Calculated properties

trigonal HgZnS2 (space group P3m1, no. 156), -2.4% (0001) biaxial strain
functional: PET-OMat-S+D3(BJ) (machine-learned potential)
strain energy: 8.872 meV atom⁻¹
mean in-plane stress σ∥ (positive = tensile): -2.655 GPa

hexagonal In3GaN4 (space group P63mc, no. 186), +1% (10-10) biaxial strain
functional: MACE-MPA-0 (machine-learned potential)
strain energy: 2.044 meV atom⁻¹
mean in-plane stress σ∥ (positive = tensile): 2.187 GPa

C, 2D form, uniaxial strain of +1% in the sheet plane, transverse to the shortest primitive vector
functional: PET-OMAD-S (machine-learned potential)
strain energy: 2.691 meV atom⁻¹
uniaxial stress as force per unit width (positive for tension): 3.276 N/m

Cd2ZnCl6, sheet, +1.2% biaxial strain in its plane
functional: SevenNet-0 (machine-learned potential)
strain energy: 1.625 meV atom⁻¹
mean in-plane stress (σxx + σyy)/2 (negative in compression): 0.504 N/m

trigonal Fe8PtNi3 (space group P-3m1, no. 164), +0.75% [0001] uniaxial strain
functional: EAM (force field)
strain energy: 0.474 meV atom⁻¹
uniaxial normal stress (compression negative): 1.731 GPa

tetragonal GeSi3 (space group P-4m2, no. 115), +2.4% (100) biaxial strain
functional: GGA-PBEsol
strain energy: 13.99 meV atom⁻¹
mean in-plane stress σ∥ (positive = tensile): 4.414 GPa

TaNb4CN4 (space group P3m1), +4.5% shear strain between [11-20] and [0001]
functional: PET-OMAD-S (machine-learned potential)
strain energy: 11.61 meV atom⁻¹
shearing stress: 7.567 GPa

alpha-cristobalite SiO2, -2% [001] uniaxial strain
functional: SevenNet-l3i5 (machine-learned potential)
strain energy: 0.859 meV atom⁻¹
uniaxial normal stress (compression negative): -0.885 GPa

Si4GeSn3 (space group P2), -2% biaxial strain in the (001) plane
functional: MACE-MPA-0 (machine-learned potential)
strain energy: 5.006 meV atom⁻¹
mean in-plane stress σ∥ (positive = tensile): -1.541 GPa

trigonal Zn2SSe (space group P3m1, no. 156), +3% (0001) biaxial strain
functional: r²SCAN
strain energy: 16.11 meV atom⁻¹
mean in-plane stress σ∥ (positive = tensile): 3.847 GPa

wurtzite CdTe, (0001) plane strained biaxially by +1.6%, remaining dimensions unchanged
functional: GGA-PBEsol
strain energy: 4.601 meV atom⁻¹
mean in-plane stress σ∥ (positive = tensile): 1.437 GPa

Ba2GaTaO6 (space group P4/mmm), +1.2% biaxial strain in the (100) plane
functional: PBE+rVV10L
strain energy: 2.977 meV atom⁻¹
mean in-plane stress σ∥ (positive = tensile): 3.173 GPa

trigonal Cd4Zn2S3Se3 (space group P3m1, no. 156), strained +3% in shear between [11-20] and [0001]
functional: PET-OMAD-S+D3(BJ) (machine-learned potential)
strain energy: 1.089 meV atom⁻¹
shearing stress: 0.484 GPa

PbAl2HfO6 (space group Imm2), -2% biaxial strain in the (010) plane
functional: MACE-MPA-0 (machine-learned potential)
strain energy: 8.211 meV atom⁻¹
mean in-plane stress σ∥ (positive = tensile): -6.060 GPa

monoclinic TaW7 (space group C2/m, no. 12), -1.5% (001) biaxial strain
functional: PET-MAD-S 1.6 (machine-learned potential)
strain energy: 9.002 meV atom⁻¹
mean in-plane stress σ∥ (positive = tensile): -6.087 GPa

tetragonal LaAgTi2O6 (space group P4/mmm, no. 123), +1.2% (001) biaxial strain
functional: GGA-PBE
strain energy: 3.051 meV atom⁻¹
mean in-plane stress σ∥ (positive = tensile): 3.355 GPa

2H-GaAs, -1.2% (0001) biaxial strain
functional: PBE+D3(BJ)
strain energy: 3.483 meV atom⁻¹
mean in-plane stress σ∥ (positive = tensile): -2.048 GPa

monoclinic In6PAs5 (space group Pm, no. 6), strained +4.5% in shear between [001] and [100]
functional: PBE+D4
strain energy: 3.872 meV atom⁻¹
shearing stress: 0.979 GPa

monoclinic MgZn2O3 (space group Cm, no. 8), +2% [010] uniaxial strain
functional: LAK
remark: doubtful: it includes the strain energy of another functional's geometry
strain energy: 2.694 meV atom⁻¹

monoclinic PtNi3Ge4 (space group Pm, no. 6), +3% (001) biaxial strain
functional: vdW-DF-cx
remark: doubtful: it includes the strain energy of another functional's geometry
strain energy: 21.01 meV atom⁻¹

Cd3Mg4O7 (space group Imm2), +1% uniaxial strain along [010], other dimensions held
functional: PET-OMat-S (machine-learned potential)
strain energy: 0.712 meV atom⁻¹
uniaxial normal stress (compression negative): 1.622 GPa

trigonal LaLuO3 (space group P3m1, no. 156), (0001) plane strained biaxially by +1.6%, remaining dimensions unchanged
functional: MACE-MPA-0 (machine-learned potential)
strain energy: 7.158 meV atom⁻¹
mean in-plane stress σ∥ (positive = tensile): 4.703 GPa

monoclinic CsBi (space group P21/c, no. 14), strained +2.25% in shear between [001] and [010]
functional: PET-MAD-S 1.6 (machine-learned potential)
strain energy: 0.522 meV atom⁻¹
shearing stress: 0.149 GPa

hexagonal GeSb4Te7 (space group P-3m1), +2% biaxial strain in the (0001) plane, other dimensions held
functional: rVV10
remark: doubtful
strain energy: 7.416 meV atom⁻¹

CdZn3SSe3 (space group R3m), +2% uniaxial strain along [1-100]
functional: Stillinger-Weber (force field)
strain energy: 2.629 meV atom⁻¹
uniaxial normal stress (compression negative): 1.815 GPa

rhombohedral Cs2GeCl3I3 (space group R3m, no. 160), +0.75% [0001] uniaxial strain
functional: GGA-PBE
strain energy: 0.069 meV atom⁻¹
uniaxial normal stress (compression negative): 0.076 GPa

Mo2Se3Te (space group P3m1), +1.2% biaxial strain in the (0001) plane
functional: PET-OMAD-S+D3(BJ) (machine-learned potential)
strain energy: 3.704 meV atom⁻¹
mean in-plane stress σ∥ (positive = tensile): 2.525 GPa

monoclinic CdZn3S3Se (space group Pm, no. 6), +0.5% (001) biaxial strain
functional: PET-MAD-S 1.6 (machine-learned potential)
strain energy: 0.377 meV atom⁻¹
mean in-plane stress σ∥ (positive = tensile): 0.553 GPa

orthorhombic PbSnF4 (space group C2221, no. 20), -2% (010) biaxial strain
functional: r²SCAN
strain energy: 5.683 meV atom⁻¹
mean in-plane stress σ∥ (positive = tensile): -2.158 GPa

cubic W2MoCo (space group Fm-3m, no. 225), -0.8% [111] uniaxial strain
functional: EAM (force field)
strain energy: 0.981 meV atom⁻¹
uniaxial normal stress (compression negative): -2.636 GPa

zinc-blende InSb (space group F-43m), +3% biaxial strain in the (001) plane
functional: PET-OMat-S (machine-learned potential)
strain energy: 8.226 meV atom⁻¹
mean in-plane stress σ∥ (positive = tensile): 1.323 GPa

rhombohedral InGaSe2 (space group R3m, no. 160), -1% (0001) biaxial strain
functional: PBE+D3(BJ)
strain energy: 1.722 meV atom⁻¹
mean in-plane stress σ∥ (positive = tensile): -0.946 GPa